Calculated properties

Task: estimate the r²SCAN+rVV10 result for the (10-10) surface of MoNi5 (P-62m, hexagonal) (7.5 Å thick).
Answer: specific surface energy 3.01 J/m^2

Task: estimate the HSE06 result for the (101) surface of Ti5Te4 (I4/m, tetragonal) (6.9 Å thick) (remark: doubtful: it includes the strain energy of another functional's geometry).
Answer: specific surface energy 1.12 J/m^2

Task: estimate the r2SCAN result for the (100) surface of Mg2Sn5 (P4/mbm, tetragonal) (10.4 Å thick).
Answer: specific surface energy 0.41 J/m^2

Task: estimate the mBEEF result for the (100) surface of CrNi4 (I4/m, tetragonal) (8.3 Å thick) (remark: doubtful: it includes the strain energy of another functional's geometry).
Answer: specific surface energy 2.96 J/m^2

Q: What does HISS+SOC give for the (010) surface of Ba2ZnAl2 (Immm, orthorhombic) (13.7 Å thick) (remark: doubtful: it includes the strain energy of another functional's geometry)?
A: The specific surface energy is 0.70 J/m^2.

Q: What does HSE06 give for the (10-10) surface of CoAl5 (P-3m1, trigonal) (12.1 Å thick) (remark: doubtful: it includes the strain energy of another functional's geometry)?
A: The specific surface energy is 1.04 J/m^2.

Q: What does r²SCAN+rVV10 give for the (010) surface of Ba2MnB2O6 (C2/m) (8.0 Å film) (remark: not the ground state; doubtful: it includes the strain energy of another functional's geometry)?
A: The specific surface energy is 1.12 J/m^2.

Q: What does HSE06 give for the (101) surface of Ti5In4Ga (P4/mmm, tetragonal) (11.6 Å thick) (remark: doubtful: it includes the strain energy of another functional's geometry)?
A: The specific surface energy is 1.76 J/m^2.

Q: What does PBEsol give for the (110) surface of CoPt3 (Pmmm, orthorhombic) (6.6 Å thick)?
A: The specific surface energy is 1.94 J/m^2.

Q: What does LDA give for the (101) surface of SrNi2Si2 (I4/mmm, tetragonal) (11.2 Å thick) (remark: doubtful: it includes the strain energy of another functional's geometry)?
A: The specific surface energy is 1.55 J/m^2.

Task: estimate the r2SCAN result for the (010) surface of Ga3PAs2 (Cc, monoclinic) (11.8 Å thick).
Answer: specific surface energy 0.81 J/m^2

Q: What does HSE06 give for the (101) surface of MgMn2Rh3 (P4/mmm, tetragonal) (11.4 Å thick) (remark: doubtful: it includes the strain energy of another functional's geometry)?
A: The specific surface energy is 1.81 J/m^2.

Task: estimate the AM05 result for the (11-20) surface of BaCuSi (P-6m2) (10.3 Å film) (remark: doubtful: it includes the strain energy of another functional's geometry).
Answer: specific surface energy 0.88 J/m^2

Task: estimate the r²SCAN+D3(BJ) result for the (110) surface of Y2ZrAs3 (I4/mmm) (11.3 Å film) (remark: doubtful: it includes the strain energy of another functional's geometry).
Answer: specific surface energy 0.89 J/m^2

Q: What does PBEsol give for the (110) surface of Mg2CdN2 (I4/mmm, tetragonal) (6.6 Å thick)?
A: The specific surface energy is 0.64 J/m^2.

Q: What does HSE12s give for the (10-10) surface of CaPtSn (P-62m) (12.7 Å film) (remark: doubtful: it includes the strain energy of another functional's geometry)?
A: The specific surface energy is 0.95 J/m^2.